First-principles data

With r2SCAN+U+rVV10, we obtain for NH4Fe(SO4)2·2H2O [P1] a site moments (Fe) of 4.05 μB.

With r2SCAN meta-GGA, we obtain for CoNiPt [Imm2] a site moments (Co) of 2.12 μB, a site moments (Ni) of 0.82 μB and a site moments (Pt) of 0.38 μB.

With r2SCAN+U, we obtain for Rb2KCrOF5 [Fmm2] a site moments (Cr) of 1.61 μB and a site moments (O) of -0.13 μB.

Calculations on Nb5Mn4Fe [P4/mmm] with r2SCAN meta-GGA yield a site moments (Fe) of 1.77 μB.

With r2SCAN meta-GGA, we obtain for CuIrSr [Imma] a site moments (Ir) of 0.34 μB.

With r2SCAN meta-GGA, we obtain for NiPd₄Zn₃ [P4/mmm] a site moments (Ni) of 0.71 μB.

With r2SCAN meta-GGA, we obtain for La10Sn3Sb3 [P-62m] a site moments (Sn) of -0.07 μB and a site moments (Sb) of -0.05 μB.

Calculations on EuP₂Pb₂ [R3̄m] with r2SCAN+rVV10 yield a site moments (Eu) of 6.77 μB.

With r2SCAN+rVV10, we obtain for C₃₂H₂₄Cl₂Cu₂N₄O₆ [P1̄] a site moments (Cu) of 0.68 μB.

With r2SCAN meta-GGA, we obtain for Co₂PdPt [Cmmm] a site moments (Co) of 2.19 μB, a site moments (Pd) of 0.37 μB and a site moments (Pt) of 0.39 μB.

Calculations on V2Ni21B6 [Fm-3m] with r2SCAN meta-GGA yield a site moments (V) of 0.20 μB.

With r2SCAN+U, we obtain for CaF₈K₂Np [I4̄m2] a site moments (Np) of 2.65 μB.

With r2SCAN meta-GGA, we obtain for B₂Mn₅Mo₂V [P4/mbm] a site moments (V) of -1.39 μB, a site moments (Mo) of -0.45 μB and a site moments (B) of -0.12 μB.

With r2SCAN+rVV10, we obtain for BiCeSe₄Tl₂ [P2/m] a site moments (Ce) of 1.01 μB.

Calculations on CaCl₈Li₂Pu [P1̄] with r2SCAN+U yield a site moments (Pu) of 3.86 μB.

Calculations on IrTi₃V [Pm3̄m] with r2SCAN meta-GGA yield a site moments (V) of 1.89 μB and a site moments (Ir) of 0.06 μB.

With r2SCAN meta-GGA, we obtain for Al₈La₃Ti [R3m] a site moments (Ti) of 1.49 μB.

With r2SCAN meta-GGA, we obtain for Ba₄Ca₂Sr₃ [C2/m] a site moments (Ca) of -0.05 μB.

Calculations on ordered Fe₃Ge₀.₅Si₀.₅ [P4/mmm] with r2SCAN meta-GGA yield a site moments (Ge) of -0.13 μB and a site moments (Si) of -0.16 μB.

With r2SCAN+U, we obtain for Cs2TlUCl8 [P2/m] a site moments (U) of 1.12 μB.

Calculations on C₈H₁₆CuN₈Ni [P1̄] with r2SCAN+rVV10 yield a site moments (Cu) of 0.64 μB.

With r2SCAN meta-GGA, we obtain for Cs₃F₇Os [P4/mbm] a site moments (Os) of 1.02 μB.

Calculations on Ti2RhAu6 [C2/m] with r2SCAN meta-GGA yield a site moments (Ti) of 0.05 μB.

With r2SCAN+rVV10, we obtain for KIn2PuI6 [R3] a site moments (Pu) of 4.93 μB.